Crystal  System  Method  Remark  Result
elementary step HCOOH* → COOH* + H* on C2H5-covered Ru(10-15) with 5.9 preadsorbed C2H5 per nm²  1.35 nm² surface supercell  optB88-vdW//rev-vdW-DF2  the same calculation in rev-vdW-DF2 missed its lab check on clean surfaces' barriers; the layer has a lower arrangement that the search missed; the search may have missed a lower arrangement of the layer; any barrier to entering the layer is left out  energy of the transition state relative to the gas-phase reactant 0.31 eV
reaction Ir(MeCp)(chd)* → Ir(cyclo[C(CH2)CHCHCHCH])(chd)* + H* on Ir(211) precovered with 5.5 H per nm²  1.82 nm² cell, chd: 1,3-cyclohexadiene  rev-vdW-DF2  this method missed its lab check on clean surfaces' barriers  energy of the transition state relative to the gas-phase reactant -2.98 eV
CH3CH(CH3)OH* dissociation to CH3C(CH3)OH* and H* on the PhEt-covered Mo(110) surface (1.7 PhEt/nm²)  1.75 nm² cell, PhEt: ethylbenzene  r²SCAN+rVV10//rev-vdW-DF2  the same calculation in rev-vdW-DF2 missed its lab check on clean surfaces' barriers; the search may have missed a lower arrangement of the layer; any barrier to entering the layer is left out  energy of the transition state relative to the gas-phase reactant 0.12 eV
reaction Rh(C2H4)2(acac)* → Rh(C2H4)2* + acac* on Rh(111) precovered with 23.5 B per nm²  1.57 nm² cell, acac: acetylacetonate  optB88-vdW//rev-vdW-DF2  the same calculation in rev-vdW-DF2 missed its lab check on clean surfaces' barriers; the layer has a lower arrangement that the search missed; the surface itself rearranges; the search may have missed a lower arrangement of the layer; DFT didn't follow the whole path  energy of the transition state relative to the gas-phase reactant -1.73 eV; energy of the transition state less that on the clean surface, both relative to the gas 0.30 eV